Simulation summary

| Crystal | Case | Theory | Remark | Result |
|---|---|---|---|---|
| bare wurtzite ZnO(10-10) | ordered monolayer of the carboxylic acid C13H26O2 (R-COOH → RCOO* + H*, R = dodecyl, H* on a surface anion) | rev-vdW-DF2 | not checked against measurements; a small difference, which magnifies errors | reaction energy per additional molecule as coverage goes from 2.98 to 3.98 nm⁻² (negative if favourable) -2.3 eV; reaction energy per additional molecule as coverage goes from 3.98 to 4.47 nm⁻² (negative if favourable) -2.2 eV |
| clean rutile TiO$_2$(110) | ordered monolayer of the sulfonic acid C4H10O3S (R-SO3H → RSO3* + H*, R = butyl, H* on a surface anion) | rev-vdW-DF2 | not checked against measurements; sensitive to the slab's thickness; a small difference, which magnifies errors | reaction energy per additional molecule as coverage goes from 2.61 to 3.49 nm⁻² (negative if favourable) -1.1 eV |
| bare AlN(10-10) | ordered monolayer of the carboxylic acid C7H6O2 (R-COOH → RCOO* + H*, R = phenyl, H* on a surface anion) | optB88-vdW on rev-vdW-DF2 geometries | not checked against measurements; a small difference, which magnifies errors | reaction energy per additional molecule as coverage goes from 2.59 to 3.24 nm⁻² (negative if favourable) -5.3 eV; reaction energy per additional molecule as coverage goes from 3.24 to 4.32 nm⁻² (negative if favourable) -3.1 eV |